Calculated properties

| formula | space group | case | theory | remark | result |
|---|---|---|---|---|---|
| Cu2SiS3 | Imm2 | - | PBEsol | without LO-TO splitting | highest-frequency Γ mode without LO–TO splitting 545 cm-1 |
| Ti3Pt3Sn2Si (titanium platinum tin silicide) | No. 156 | - | PBEsol | doubtful | direction-averaged optical dielectric constant 19.57; direction-averaged lattice contribution to the thermal conductivity at 300 K 13.13 W/(m K); lattice thermal conductivity perpendicular to the c axis at 300 K 13.90 W/(m K); phonon thermal conductivity along the c-axis at 300 K 11.60 W/(m K); isotopically pure lattice thermal conductivity κ_pure at 300 K, averaged over x, y and z 13.35 W/(m K); polarization-averaged long-wavelength refractive index 4.424 |
| VNiSb (vanadium nickel antimonide) | No. 216 | external pressure of 2.5 GPa | r²SCAN | - | average DOS within approximately ±0.2 eV of the Fermi level 0.766 states/eV per atom; avg. Fermi velocity vF 1.292 10⁵ m/s; spin polarisation near the Fermi level 99.02 %; largest local spin magnetic moment μ_spin 1.980 Bohr magnetons |
| CsRb3K2As2 (cesium rubidium potassium arsenide) | No. 156 | - | BEEF-vdW | - | ΔEf -0.3 eV per atom |
| MnCo2Sn3 intermetallic | No. 65 | +1% isotropic strain within the (100) plane | r²SCAN | doubtful: the cells may be in different spin or electronic states, so their differences needn't come from the stated change; without LO-TO splitting | highest-frequency Γ mode without LO–TO splitting 247 cm-1 |
| Zr3FeRh2 intermetallic | No. 123 | - | TM | - | theoretical electronic band gap 0.0 eV |
| stannite-type Cu2CdGeTe4 | - | external pressure of 2 GPa | vdW-DF3-opt2 | - | average volume per atom 28 A^3/atom |
| Ga2SeS | P3m1 | - | HSE06+D3 | - | lattice constant a 3.676 Å; cell parameter along the c axis 16.14 Å; density 4.405 g/cm3; nearest-neighbor distance averaged over all atoms 2.395 Å |